Calculated properties

Within transition-state theory on RPBE//r2SCAN+rVV10, the reaction O-InMe2* + H2O + H2O → O-InMe(OH)* + CH4 + H2O (co-reactant's ligand exchange; following O-H* + InMe3 → O-InMe2* + CH4; the grafted In is bonded to one O and one OH of the surface) on α-cristobalite SiO2(101) with 4.9 single silanols per nm² (1.63 nm² cell) (remark: r2SCAN+rVV10 missed its lab check on barriers) is found to have a log10 of the rate constant of crossing the barrier in s⁻¹ (from the adsorbed state, 100 °C) of 1.3, a log10 of the rate constant of crossing the barrier in s⁻¹ (from the adsorbed state, 200 °C) of 3.7, a log10 of the rate constant of crossing the barrier in s⁻¹ (from the adsorbed state, 300 °C) of 5.3 and a log10 of the rate constant of crossing the barrier in s⁻¹ (from the adsorbed state, 400 °C) of 6.5.

Within transition-state theory on HSE06-D3(BJ)//r2SCAN+rVV10, the etch step (*Si)2(*SiH)GeF + HF(g) + H2O(g) → (*Si)(*SiH)GeF2 + *SiH + H2O(g) (HF breaking the Ge-Si back bond, with H2O as the proton's relay; Ge in place of the reacting Si atom) on mono-H-terminated Si(100)-(2×1) (one H bonded to each dimer atom) (simulation cell with a 1.18 nm² cross-section parallel to the surface) (remark: r2SCAN+rVV10 missed its lab check on barriers) is found to have a log10 of the rate constant of crossing the barrier in s⁻¹ (from the adsorbed state, 25 °C) of -20.1, a log10 of the rate constant of crossing the barrier in s⁻¹ (from the adsorbed state, 250 °C) of -6.5 and a log10 of the rate constant of crossing the barrier in s⁻¹ (from the adsorbed state, 600 °C) of 0.8.

Within transition-state theory on HSE06-D3(BJ)//r2SCAN+rVV10, the reaction SiH2Cl* → SiH2* + Cl* (decomposition of an adsorbed fragment; the group's Cl moves to a surface Si atom that is three or more bonds from its site, and its Si atom bonds to a surface Si atom that is two bonds from its site) at the two atoms of one dimer (Ge-SiH2Cl and Ge-Cl) on otherwise bare Si(001)-(2×1) (cell cross-section 2.36 nm² parallel to the surface) (remark: r2SCAN+rVV10 missed its lab check on barriers; a state with two lone dangling bonds may have a lower, spin-polarized form) is found to have a log10 of the rate constant of crossing the barrier in s⁻¹ (400 °C) of 7.2, a log10 of the rate constant of crossing the barrier in s⁻¹ (600 °C) of 8.3, a log10 of the rate constant of crossing the barrier in s⁻¹ (800 °C) of 8.9 and a log10 of the rate constant of crossing the barrier in s⁻¹ (1000 °C) of 9.4.

The reaction O-H* + HfI4 → O-HfI3* + HI (first ligand exchange) on hydroxylated m-HfO<sub>2</sub>(-111) with 2.3 terminal and 2.3 bridging OH groups per nm² (cell cross-section 1.31 nm² parallel to the surface) was studied in transition-state theory on HSE06-D3(BJ)//r2SCAN+rVV10 (remark: r2SCAN+rVV10 missed its lab check on barriers; a higher saddle may lie on the way; a lower path may exist; other bonds change too; the products lie above the transition state), where its log10 of the rate constant of crossing the barrier in s⁻¹ (from the adsorbed state, 100 °C) equals -2.9, its log10 of the rate constant of crossing the barrier in s⁻¹ (from the adsorbed state, 200 °C) equals 0.5, its log10 of the rate constant of crossing the barrier in s⁻¹ (from the adsorbed state, 300 °C) equals 2.7 and its log10 of the rate constant of crossing the barrier in s⁻¹ (from the adsorbed state, 400 °C) equals 4.2.

Within transition-state theory on HSE06-D3(BJ)//r2SCAN+rVV10, the etch step CH2F2(g) → CH2F (on 1 N) + F (on 1 Si) (CH2F2 breaking its C-F bond) on adsorbate-free β-Si<sub>3</sub>N<sub>4</sub>(0001) (computational cell spanning 1.50 nm² in the surface plane) (remark: not checked against measurements; the surface is metastable, as it has a lower form) is found to have a log10 of the rate constant of crossing the barrier in s⁻¹ (from the adsorbed state, 25 °C) of 8.3, a log10 of the rate constant of crossing the barrier in s⁻¹ (from the adsorbed state, 250 °C) of 10.2 and a log10 of the rate constant of crossing the barrier in s⁻¹ (from the adsorbed state, 600 °C) of 11.3.

The ligand transfer O* + Hacac → O-H* + acac*, which hands acac to a top In atom (originally bonded to 5 O) on (111)-oriented bixbyite In<sub>2</sub>O<sub>3</sub> with a clean surface (simulation cell with a 1.78 nm² cross-section parallel to the surface) was studied in transition-state theory on ωB97M-V//r2SCAN+rVV10 (remark: not checked against measurements), where its log10 of the rate constant of crossing the barrier in s⁻¹ (from the adsorbed state, 150 °C) equals 10.3, its log10 of the rate constant of crossing the barrier in s⁻¹ (from the adsorbed state, 250 °C) equals 10.8 and its log10 of the rate constant of crossing the barrier in s⁻¹ (from the adsorbed state, 350 °C) equals 11.2.